rock-salt indium nitride (space group No. 225) | GGA-PBEsol | lattice parameter along the a axis: 4.653 Å | theoretical density: 8.493 g/cm^3 | average nearest-neighbor distance ⟨d_NN⟩: 2.327 Å | shortest interatomic contact: 2.327 Å; vs experiment: InN (P63mc): density 6.89 g/cm³ (298 K, Archimedean displacement)
vacancy-ordered double perovskite cesium hexachlorostannate | GGA-PBE | lattice parameter along the a axis: 10.73 Å; vs experiment: a = 10.37 Å (K2PtCl6 type (J1_1))
ordered Cd₀.₅Zn₀.₅Br₂ (space group No. 2) | PBE+D3(BJ) | lattice parameter along the a axis: 3.861 Å | b-axis lattice constant: 6.632 Å | lattice parameter c: 6.750 Å | theoretical density: 5.079 g/cm^3 | average nearest-neighbor distance ⟨d_NN⟩: 2.667 Å | average nearest-neighbor distance around Cd (CN = 6): 2.777 Å
Zn₂CaSb₂ (space group No. 164), Ag_Ca, site fraction 1/6 | GGA-PBE | lattice parameter along the a axis: 4.452 Å | lattice parameter c: 7.505 Å | doped-site bond distance d_avg, averaged over the 6 nearest neighbours: 3.096 Å | relative change in volume per atom: -1.576 %
indium monotelluride (InTe) (space group No. 194), As_Te, site fraction 1/16 | r²SCAN+D3(BJ) | lattice parameter along the a axis: 4.317 Å | lattice parameter c: 17.64 Å | doped-site bond distance d_avg, averaged over the 3 nearest neighbours: 2.616 Å | relative change in volume per atom: -1.932 %
Bi₂Ni (space group No. 12) | GGA-PBE | lattice parameter along the a axis: 13.04 Å | b-axis lattice constant: 4.098 Å | lattice parameter c: 5.554 Å | theoretical density: 10.86 g/cm^3 | average nearest-neighbor distance ⟨d_NN⟩: 2.713 Å | angle between the a and c axes of the conventional cell: 100.7 degrees
AlGa₂As₃ (space group No. 4), S_As (next to 3 Al and 1 Ga), site fraction 1/12 | r²SCAN | lattice parameter along the a axis: 4.049 Å | b-axis lattice constant: 6.542 Å | lattice parameter c: 10.51 Å | doped-site bond distance d_avg, averaged over the 4 nearest neighbours: 2.471 Å | relative change in volume per atom: -0.097 %
Li2Si (space group R-3m), Ge substituting for Si, 1 in 8 | r²SCAN | lattice parameter along the a axis: 4.344 Å | lattice parameter c: 18.47 Å | mean shortest interatomic distance from the doping site: 2.316 Å | relative change in volume per atom: 0.379 %
SnSSe (space group No. 156), P_Se (site 1 of 5), 20% P-doped | r²SCAN+D3(BJ) | lattice parameter along the a axis: 3.787 Å | lattice parameter c: 28.97 Å | doped-site bond distance d_avg, averaged over the 3 nearest neighbours: 2.428 Å | relative change in volume per atom: -2.255 %
In₂Sc₂YN₅ (space group No. 166), C_N (next to 3 Sc and 3 Y), 6.67% C-doped | GGA-PBEsol | lattice parameter along the a axis: 3.287 Å | lattice parameter c: 39.90 Å | doped-site bond distance d_avg, averaged over the 6 nearest neighbours: 2.356 Å | relative change in volume per atom: 0.729 %
VTaTiSi₆ (space group No. 3) | r²SCAN | lattice parameter along the a axis: 4.666 Å | b-axis lattice constant: 6.474 Å | lattice parameter c: 4.688 Å | theoretical density: 6.049 g/cm^3 | average nearest-neighbor distance ⟨d_NN⟩: 2.513 Å | average nearest-neighbor distance around V (CN = 10): 2.631 Å
Au2SnTe3 (space group Imm2) | GGA-PBEsol | lattice parameter along the a axis: 4.554 Å | b-axis lattice constant: 13.40 Å | lattice parameter c: 6.264 Å | theoretical density: 7.780 g/cm^3 | average nearest-neighbor distance ⟨d_NN⟩: 2.710 Å | shortest interatomic contact: 2.682 Å
ordered Cu₂Sb₀.₅As₀.₅ (space group No. 99) | GGA-PBE | lattice parameter along the a axis: 3.939 Å | lattice parameter c: 6.043 Å
B1 magnesium oxide, Bi_Mg, 3.7% Bi-doped | GGA-PBEsol | lattice parameter along the a axis: 4.276 Å | doped-site bond distance d_avg, averaged over the 6 nearest neighbours: 2.321 Å | relative change in volume per atom: 4.813 %
GeSb2SeTe3, I substituting for Se in a sheet, 1 in 4 | GGA-PBEsol | lattice parameter along the a axis: 4.204 Å | thickness between the outermost atoms: 10.85 Å | doped-site bond distance d_avg, averaged over the 3 nearest neighbours: 3.027 Å | relative variation of the area per atom: 3.783 %
SnRbCsI₆ (space group No. 216) | GGA-PBEsol | lattice parameter along the a axis: 11.50 Å
delta-molybdenum mononitride (space group No. 186) | GGA-PBEsol | lattice parameter along the a axis: 5.680 Å | lattice parameter c: 5.614 Å; vs experiment: a = 5.725, c = 5.608 Å (hexagonal, superstructure cell with doubled axes)
bcc Sn (space group Im-3m) | r²SCAN | lattice parameter along the a axis: 3.774 Å | average nearest-neighbor distance ⟨d_NN⟩: 3.268 Å | average nearest-neighbor distance around Sn (CN = 8): 3.268 Å
NiCo₅Fe₆ (space group No. 47), Zn_Co (site 3 of 3), 20% Zn-doped | GGA-PBE | lattice parameter along the a axis: 2.882 Å | b-axis lattice constant: 5.683 Å | lattice parameter c: 8.591 Å | doped-site bond distance d_avg, averaged over the 8 nearest neighbours: 2.535 Å | relative change in volume per atom: 1.780 %
antiperovskite Ca₃NSb, S_Sb, site fraction 1/7 | GGA-PBEsol | lattice parameter along the a axis: 4.791 Å | doped-site bond distance d_avg, averaged over the 12 nearest neighbours: 3.394 Å | relative change in volume per atom: -1.199 %
lead(IV) sulfide (PbS₂) (space group No. 140) | GGA-PBEsol | lattice parameter along the a axis: 6.064 Å | lattice parameter c: 7.462 Å
ZnCd₄MgSe₆ (space group No. 6) | LDA | lattice parameter along the a axis: 7.256 Å | b-axis lattice constant: 4.186 Å | lattice parameter c: 10.28 Å
zinc-blende ZnS, P_S, 6.25% P-doped | r²SCAN | lattice parameter along the a axis: 5.387 Å | doped-site bond distance d_avg, averaged over the 4 nearest neighbours: 2.295 Å | relative change in volume per atom: 0.038 %
Mo₂WNbS₈ (space group No. 25), Br_S (next to 1 Mo and 2 Nb), site fraction 1/16 | rev-vdW-DF2 | lattice parameter along the a axis: 3.211 Å | b-axis lattice constant: 12.34 Å | lattice parameter c: 5.570 Å | doped-site bond distance d_avg, averaged over the 3 nearest neighbours: 2.616 Å | relative change in volume per atom: 1.518 %